{"formula": "MgSc2Pt2", "sg": "P4/mbm", "case": "(100) surface, 14.9 Å film", "xc": "LDA", "remark": "doubtful: it includes the strain energy of another functional's geometry", "surface energy [J/m^2]": 1.70}
{"formula": "MoAlSb", "case": "slab model of the (100) surface, thickness of about 9 Å, with substitution of the outermost Al by In", "xc": "LDA", "DOS near E_F (about ±0.2 eV) [states/eV per atom]": 0.715}